Computed values

formula  symmetry  theory  net magnetic moment [μB/atom]
Si53B  F-43m  HSE06  0.00